Calculated properties

At the RPBE at r²SCAN's lattice level, the C_Si–H_i complex in alpha-quartz silicon(IV) oxide (#154) (charge -1, C1 symmetry, local vibrational mode: the highest of 6, mainly a stretch of C-H) shows a mode frequency (harmonic) of 2930 cm⁻¹.

At the RPBE at r²SCAN's lattice level, the Se_Si–N_i complex in diamond cubic elemental silicon (charge +1, Cs symmetry, local vibrational mode: the 2nd highest of 3) shows a harmonic wavenumber for a supercell of 64 lattice sites with single-k-point sampling of 669 cm⁻¹.

According to r²SCAN+rVV10, the band of the twist of NH2 bonded to two Si (mixed with the Mo-N stretch of N bonded to Mo and Si; the higher in wavenumber of 2 such; one mode per cell) at the reacting site after the step N-MoF5* + N2H4 → N-MoF4(NHNH2)* + HF (earlier: MoF6 binds at N-H and loses F as HF; one surface proton had also moved) on β-Si3N4(0001) with 6.0 NH2 and 6.0 NH per nm² (1.5 nm² cell) (remark: such values missed their lab check in r2SCAN+rVV10; the product may have lower forms) has a harmonic normal-mode frequency of 1126 cm⁻¹.